Compound, Symmetry, Case, Theory, Result
SrAl₄O₇, C2/c, "Zr_Al (site 1 of 2), substitution level 1/8", HSE06, a 13.31 Å; cell length b 9.317 Å; cell length c 5.571 Å; average nearest-neighbor distance at the 4-coordinate dopant site 2.069 Å; per-atom volume change ΔV/V_0 4.033 %
Cs₂TlTiBr₆, I4/mmm, "Cl_Br, substitution level 1/18", HSE06, substitution energy E_sub -0.43 eV
NbW2Mo8, C2/m, -, PBEsol, lowest Γ-point phonon frequency excluding acoustic modes (imaginary reported as negative) 145.9 cm⁻¹
Mg2C3, C2/m, "Ca substituting for Mg, 1 in 24", r2SCAN, a 4.799 Å; cell length b 4.703 Å; cell length c 5.039 Å; average nearest-neighbor distance at the 6-coordinate dopant site 2.485 Å; per-atom volume change ΔV/V_0 1.500 %